Calculated properties

CrH2P3O10 [#14] was studied in r2SCAN+U, where its elastic constant (C46) equals -9.1 GPa.